DFT results

When an O atom (bonded to 3 In; 3.70 Å from the defect) at an O vacancy (charge +2; the missing O was bonded to 3 In and 1 Ga; nearest metals In at 2.4 Å, In at 2.4 Å, In at 2.7 Å, Ga at 3.0 Å and Ga at 3.5 Å) in amorphous indium gallium oxide with an atomic In:Ga ratio of 3:1 is calculated with LAK on r²SCAN geometries (remark: such values missed their lab check; a learned potential made the glass; includes a lasting rearrangement of the glass), the C_Q(¹⁷O) is 3.82 MHz.
When an O atom (bonded to 3 In and 1 Ga at 1.89 to 2.26 Å) in low-density a-InGaZnO4 (ρ = 5.53 g/cm³) (non-defective cell, melt-quench realization 3) is calculated with LAK on r²SCAN geometries (remark: such values missed their lab check; a learned potential made the glass), the C_Q(¹⁷O) is 2.03 MHz.
When a Si-centred dangling bond with O₂Si back-bonds near the interface of SiO2 on Si(001), model #2 (0.9 Å into the amorphous SiO2 from interface 1, total charge -1, reaction: Si-H + H in a bond of the channel → bare Si + H2) is calculated with HSE06 + transition-state theory with a kT/h prefactor (remark: one path at one site in one model; the bonds that change differ from those named; an end point may not be fully relaxed; more than one step, with one saddle converged; this method missed its lab check), the decadic logarithm of the forward rate constant in 1/s, corrected for zero-point energy, at 125 °C is -1.0 and the decadic logarithm of the forward rate constant in 1/s, corrected for zero-point energy, at 400 °C is 4.9.
When C2H5* → CH3* + CH2* on Mo(110) is calculated with optB88-vdW//rev-vdW-DF2 (remark: not checked against measurements), the ΔE_rxn (species adsorbed separately) is -0.35 eV.
We ran PBEsol + spin-orbit coupling + Landauer transport on the bcc Mo(110) / one sheet of graphene / bcc W(110) junction (listed from the bottom up, matched at 8:11:8 surface cells, strained by up to 2.3%, each crystal's close-packed rows turned from the last one's by 11° then 11°, taking the sheet's zigzag rows) (remark: the same calculation in r2SCAN missed its lab check on sharp joins of pure metals; an idealized interface; a layer is distorted or partly rebuilt) and found that its RA product is 2.21 fΩ m², its average reflection probability R for electrons incident from the lower Mo side is 74.2 %, its mean electron reflectivity seen from the upper W is 60.2 % and its conductance per area from the Landauer formula is 0.3043 ×10¹⁵ S/m².
We ran LDA on layered hexagonal (held flat) Al0.75Sc0.25N with In on 4.17% of the cation sites (stress-free, one quasi-random Al34Sc12In2N48 cell) (remark: not checked against measurements) and found that its ΔE relative to wurtzite is 97.3 meV per formula unit.
We ran HSE06 on a carbon–nitrogen defect pair (C(O)–N(O)) in ordered Hf0.5Zr0.5O2 [Pc] (ordered alloy, lowest-energy configuration for each charge state) (remark: the supercell may bias an open shell's anisotropy; not checked against measurements) and found that its minimum principal component of the elastic dipole tensor for q = 0 (positive = expansive) is -11.4 eV, its intermediate principal elastic dipole component, charge 0 (sign convention: positive = expansive) is 8.2 eV and its P_1 in the 0 charge state (elastic dipole principal values ordered P_1 ≥ P_2 ≥ P_3, positive for dilatation of the crystal) is 17.7 eV.
We ran CCSD(T)//ωB97X-D3(BJ) on the gas-phase dissociative ionization e⁻ + Mg(SH)2 → Mg(SH)⁺ + SH + 2 e⁻ (remark: not checked against measurements) and found that its thermodynamic energy threshold E_thr at 0 K is 10.85 eV.